Computed values

Crystal  Space group  System  Method  Remark  Result
titanium (Ti)  No. 194  rhenium on a titanium site at an I2-type (0001) stacking fault  RPBE on r²SCAN geometries  not checked against measurements; a lower structure may be missing  E_seg at the site nearest the fault plane, negative for binding -0.129 eV
thermal ALD of Al3Ta on Al-terminated Al3Ta(110) using Ta(CH3O)5 and then Al(CH3)3  -  doses: 10 Pa for 2 s then 100 Pa for 10 s, with 5 s purges  a mean-field microkinetic model on RPBE//rev-vdW-DF2 (worse than guessing on published processes)  this model missed its lab check; the model has no sink for the precursor's carbon, so any that stays limits growth; saturation is unsure, as dense layers rebuild the surface; the cycles deposit an excess of the co-reactant's metal, with solid Al2O3 favoured; the co-reactant alone keeps depositing its own metal  net Al growth per cycle at 400 °C 9.9 atoms/nm²; net Ta growth per cycle at 400 °C 0.029 atoms/nm²
rhodium aluminide (RhAl)  No. 221  free-standing (100) slab, 0.45 nm thick,, 3 atomic planes, top and bottom surfaces terminated by aluminum  RPBE on rescaled r²SCAN geometries  the relaxation wasn't fully converged; functionals differ widely on its moments  maximum magnetic moment per atomic site 0.26 μ_B; minimum local magnetic moment (negative if antiparallel to the largest) 0.04 μ_B; net magnetic moment per 3-atom cell (sum of atomic moments) 0.34 μ_B
reaction dmbd* + O* → CH3C(CH)C(CH2)CH3* + OH* on Ru(10-11)  -  dmbd: 2,3-dimethylbutadiene  harmonic transition-state theory on r²SCAN+rVV10//rev-vdW-DF2  the same calculation in rev-vdW-DF2 missed its lab check on barriers  log10 of the forward rate constant in s⁻¹ at 200 °C, per site at unit coverages 1.6; log10 of the forward rate constant in s⁻¹ at 300 °C, per site at unit coverages 3.7; log10 of the forward rate constant in s⁻¹ at 400 °C, per site at unit coverages 5.2; log10 of the reverse rate constant in s⁻¹ at 300 °C, per site at unit coverages 3.1